First-principles data

bare MgO (100) substrate, surface Mg atom (bonded to 5 O, and to I of the adsorbate; level with the adsorbate-free surface's top heavy atom; one of 2 alike) beside intact adsorbed SiH2I2, adsorbed at an areal density of 0.71/nm² / HSE06 ΔSCF on r²SCAN+rVV10 geometries (remark: its lab check passed, but had no case like this; its calibration, in a metal, may not carry over) / BE(Mg 2p3/2) relative to E_vac of the surface prior to adsorption (single-line experimental calibration) 53.88 eV